DFT results

non-crystalline SiO2 of normal mass density from a bond-switching simulation, reaction Si-O + HBr → Si-Br + H-O of one molecule with one Si-O bond, scission of a representative 1.6 Å bond, with 4 O around the attacked silicon and 2 Si subtending 155° at the leaving oxygen by r2SCAN+rVV10 (remark: the glass is a bond-switching model) => zero-point correction ΔE_ZPE for the intact molecule adjacent to the bond before reaction (vs. isolated molecule and pristine glass) 0.06 eV
gaseous W(CH3O)2Cp2 by ωB97X-D3(BJ) => electric dipole moment 3.16 D